Computed values

Q: What does mBJ give for Au2ZnGeS4 (I-4)?
A: The effective mass of electrons is 0.17 m₀.

Q: What does HSE12 give for Ga₄PN₂Sb (No. 115)?
A: The volume is 16.9 Å^3/atom.